| Compound | Symmetry | System | Functional | Net spin moment of the cell [μB] | Largest spin moment on one atom [μB] |
|---|---|---|---|---|---|
| K2PdS2 | Immm, no. 71 | copper substituting for palladium (Cu_Pd), 1 in 7 | DFT (PBEsol) | 1 | 0.322 |